pristine tungsten (110) substrate, surface W atom (bonded to 10 W, and to 2 C and Co of the adsorbate; 0.1 Å below the adsorbate-free surface's top heavy atom; one of 2 alike) beside the adsorbed product of the step CCTBA → CO* + C11H10Co2O5* (CCTBA dissociates at its Co-C bond), coverage 0.88 per nm² by PBEsol ΔSCF on r²SCAN+rVV10 geometries (remark: its lab check passed, but had no case like this; the product may have lower forms) → W 4f7/2 binding energy (referenced to the Fermi level, calibrated to one measured line) 31.25 eV, tungsten 4f7/2 core-electron binding energy shift (ΔCEBE) from the same level in the substrate -0.15 eV